Calculated properties

| compound | symmetry | method | avg. NN distance at the La site (6 neighbors) [Å] |
|---|---|---|---|
| LaSc₂AlN₄ | P2/m | PBE | 2.469 |
| LaScAl2O6 | P21/c | PBEsol | 2.536 |
| Li4LaNbN4 | P2/m | PBEsol | 2.485 |